Calculated properties

1. Cu4TiS4 (space group I-42m, no. 121): r2SCAN (remark: signs depend on the cell's orientation) piezoelectric stress coefficient (e14) -0.17 C/m², piezoelectric stress coefficient (e36) -0.07 C/m²
2. BaAlSi5O2N7 (space group P1, no. 1): r2SCAN (remark: signs depend on the cell's orientation) piezoelectric stress coefficient (e21) -0.17 C/m², piezoelectric stress coefficient (e22) 0.70 C/m², piezoelectric stress coefficient (e23) -0.08 C/m², piezoelectric stress coefficient (e24) 0.53 C/m², piezoelectric stress coefficient (e25) -0.32 C/m², piezoelectric stress coefficient (e26) 0.12 C/m²
3. YAsS3 (space group Ama2, no. 40): r2SCAN+rVV10 and r2SCAN (remark: signs depend on the cell's orientation) piezoelectric stress coefficient (e15) -0.07 C/m², piezoelectric stress coefficient (e24) 0.15 C/m², piezoelectric stress coefficient (e31) 0.27 C/m², piezoelectric stress coefficient (e32) -0.19 C/m², piezoelectric stress coefficient (e33) -0.13 C/m²
4. In7RhGeO8 (space group F-43m, no. 216): r2SCAN (remark: signs depend on the cell's orientation) piezoelectric stress coefficient (e14) -0.47 C/m²
5. MoO3 (molybdic anhydride) (space group Pna21, no. 33): r2SCAN (remark: signs depend on the cell's orientation) piezoelectric stress coefficient (e15) 0.60 C/m², piezoelectric stress coefficient (e24) 0.02 C/m², piezoelectric stress coefficient (e31) -2.09 C/m², piezoelectric stress coefficient (e32) -1.99 C/m², piezoelectric stress coefficient (e33) 2.86 C/m²
6. W3MoTe8 (space group P-6m2): r2SCAN+rVV10 and r2SCAN (remark: signs depend on the cell's orientation) piezoelectric stress coefficient (e22) -0.05 C/m²
7. GaPO3Se (space group P1, no. 1): r2SCAN (remark: signs depend on the cell's orientation) piezoelectric stress coefficient (e21) 0.21 C/m², piezoelectric stress coefficient (e22) 0.00 C/m², piezoelectric stress coefficient (e23) -0.09 C/m², piezoelectric stress coefficient (e24) 0.10 C/m², piezoelectric stress coefficient (e25) 0.07 C/m², piezoelectric stress coefficient (e26) -0.22 C/m²
8. Sn3GeS4 (space group Pm, no. 6): r2SCAN+rVV10 and r2SCAN (remark: signs depend on the cell's orientation) piezoelectric stress coefficient (e31) -0.16 C/m², piezoelectric stress coefficient (e32) -0.19 C/m², piezoelectric stress coefficient (e33) -0.48 C/m², piezoelectric stress coefficient (e35) -0.07 C/m²
9. TeO2 (space group C2): r2SCAN (remark: signs depend on the cell's orientation) piezoelectric stress coefficient (e34) -1.98 C/m², piezoelectric stress coefficient (e36) 0.18 C/m²
10. Cu2ZnGeSe4 (CZGeSe) (space group I-4, no. 82): r2SCAN (remark: signs depend on the cell's orientation) piezoelectric stress coefficient (e14) 0.00 C/m², piezoelectric stress coefficient (e15) -0.05 C/m², piezoelectric stress coefficient (e31) -0.02 C/m², piezoelectric stress coefficient (e36) -0.04 C/m²
11. o-hafnium(IV) oxide (space group Pca21, no. 29): r2SCAN (remark: signs depend on the cell's orientation) piezoelectric stress coefficient (e15) 0.29 C/m², piezoelectric stress coefficient (e24) -0.64 C/m², piezoelectric stress coefficient (e31) 1.83 C/m², piezoelectric stress coefficient (e32) 1.46 C/m², piezoelectric stress coefficient (e33) 1.29 C/m²
12. SrZnMnF6 (space group P312, no. 149): r2SCAN+U and HSE06 (remark: signs depend on the cell's orientation) piezoelectric stress coefficient (e14) -0.02 C/m², piezoelectric stress coefficient (e22) -0.07 C/m²
13. NaCaBe2(BO3)2F (space group Cc, no. 9): r2SCAN (remark: signs depend on the cell's orientation) piezoelectric stress coefficient (e11) -0.13 C/m², piezoelectric stress coefficient (e12) 0.01 C/m², piezoelectric stress coefficient (e13) 0.01 C/m², piezoelectric stress coefficient (e15) -0.23 C/m², piezoelectric stress coefficient (e24) 0.23 C/m², piezoelectric stress coefficient (e26) -0.07 C/m²
14. Ca2Mn2Si4O11(OH)4·2H2O (space group C2): r2SCAN+U and HSE06 (remark: signs depend on the cell's orientation) piezoelectric stress coefficient (e34) 0.14 C/m², piezoelectric stress coefficient (e36) -0.05 C/m²
15. Zn2Si2AsP3 (space group C2, no. 5): r2SCAN (remark: signs depend on the cell's orientation) piezoelectric stress coefficient (e34) 0.03 C/m², piezoelectric stress coefficient (e36) 0.00 C/m²
16. Sr3B6O11F2 (space group P21, no. 4): r2SCAN (remark: signs depend on the cell's orientation) piezoelectric stress coefficient (e14) 0.15 C/m², piezoelectric stress coefficient (e16) -0.16 C/m², piezoelectric stress coefficient (e21) 0.06 C/m², piezoelectric stress coefficient (e22) -0.05 C/m², piezoelectric stress coefficient (e23) -0.14 C/m², piezoelectric stress coefficient (e25) 0.02 C/m²
17. PtGeTe (space group P213, no. 198): r2SCAN (remark: signs depend on the cell's orientation) piezoelectric stress coefficient (e14) 0.11 C/m²
18. K2S3 (dipotassium trisulfide) (space group Cmc21, no. 36): r2SCAN+rVV10 and r2SCAN (remark: signs depend on the cell's orientation) piezoelectric stress coefficient (e15) 0.05 C/m², piezoelectric stress coefficient (e24) -0.04 C/m², piezoelectric stress coefficient (e31) 0.23 C/m², piezoelectric stress coefficient (e32) -0.01 C/m², piezoelectric stress coefficient (e33) 0.02 C/m²
19. defect chalcopyrite CdAl2Te4 (space group I-4, no. 82): r2SCAN+rVV10 and r2SCAN (remark: signs depend on the cell's orientation) piezoelectric stress coefficient (e14) 0.13 C/m², piezoelectric stress coefficient (e15) -0.02 C/m², piezoelectric stress coefficient (e31) -0.01 C/m², piezoelectric stress coefficient (e36) 0.12 C/m²
20. SrCa3Mn2O8 (space group P4mm, no. 99): r2SCAN+U and HSE06 (remark: signs depend on the cell's orientation) piezoelectric stress coefficient (e15) 0.29 C/m², piezoelectric stress coefficient (e31) -0.05 C/m², piezoelectric stress coefficient (e33) -0.26 C/m²
21. Ga2Se2S (space group Cc, no. 9): r2SCAN (remark: signs depend on the cell's orientation) piezoelectric stress coefficient (e11) 0.13 C/m², piezoelectric stress coefficient (e12) 0.05 C/m², piezoelectric stress coefficient (e13) -0.05 C/m², piezoelectric stress coefficient (e15) 0.06 C/m², piezoelectric stress coefficient (e24) 0.09 C/m², piezoelectric stress coefficient (e26) 0.00 C/m²
22. ZnSc2GeO6 (space group R3, no. 146): r2SCAN (remark: signs depend on the cell's orientation) piezoelectric stress coefficient (e11) -0.24 C/m², piezoelectric stress coefficient (e14) 0.16 C/m², piezoelectric stress coefficient (e15) -0.49 C/m², piezoelectric stress coefficient (e22) -0.12 C/m², piezoelectric stress coefficient (e31) -1.96 C/m², piezoelectric stress coefficient (e33) -2.98 C/m²
23. RbAs (space group P212121): r2SCAN+rVV10 and r2SCAN (remark: signs depend on the cell's orientation) piezoelectric stress coefficient (e14) 0.08 C/m², piezoelectric stress coefficient (e25) 0.22 C/m², piezoelectric stress coefficient (e36) -0.05 C/m²
24. MgCd3Te4 (space group I-42m, no. 121): r2SCAN+rVV10 and r2SCAN (remark: signs depend on the cell's orientation) piezoelectric stress coefficient (e14) 0.11 C/m², piezoelectric stress coefficient (e36) 0.11 C/m²